Computed values

r2SCAN predicts that V2FeS4 in C2/m has a nearest-neighbour V–S distance of 2.36 Å and a nearest-neighbour Fe–S distance of 2.43 Å.
r2SCAN+U predicts that W2VCrO8 in Cmmm has a nearest-neighbour W–O distance of 1.91 Å, a nearest-neighbour Cr–O distance of 1.98 Å and a nearest-neighbour V–O distance of 1.98 Å.
r2SCAN+rVV10 gives BiSeI in Pnma a nearest-neighbour Bi–Se distance of 2.72 Å and a nearest-neighbour Bi–I distance of 3.23 Å.
r2SCAN gives La2Te4O11 in C2/c a nearest-neighbour Te–O distance of 1.84 Å and a nearest-neighbour La–O distance of 2.41 Å.
r2SCAN gives ZnCo2S4 in Fd-3m a nearest-neighbour Co–S distance of 2.26 Å and a nearest-neighbour Zn–S distance of 2.32 Å.
r2SCAN+rVV10 predicts that ZnHgSe2 in Pmn21 has a nearest-neighbour Zn–Se distance of 2.43 Å and a nearest-neighbour Hg–Se distance of 2.64 Å.
r2SCAN predicts that ScLiSi2O6 in C2/c has a nearest-neighbour Si–O distance of 1.60 Å, a nearest-neighbour Sc–O distance of 2.01 Å and a nearest-neighbour Li–O distance of 2.04 Å.
r2SCAN gives LiGe2N3 in Cmc21 a nearest-neighbour Ge–N distance of 1.80 Å and a nearest-neighbour Li–N distance of 2.04 Å.
r2SCAN predicts that SrLiN in P42/mmc has a nearest-neighbour Li–N distance of 1.96 Å and a nearest-neighbour Sr–N distance of 2.63 Å.
r2SCAN predicts that P2Te2O9 in Cc has a nearest-neighbour P–O distance of 1.53 Å and a nearest-neighbour Te–O distance of 1.91 Å.
r2SCAN+U predicts that Fe(TeO3)F in P21/c has a nearest-neighbour Te–O distance of 1.88 Å, a nearest-neighbour Fe–O distance of 1.94 Å and a nearest-neighbour Fe–F distance of 1.99 Å.
r2SCAN predicts that CoCe2BaS5 in I4/mcm has a nearest-neighbour Co–S distance of 2.25 Å, a nearest-neighbour Ce–S distance of 2.81 Å and a nearest-neighbour Ba–S distance of 3.38 Å.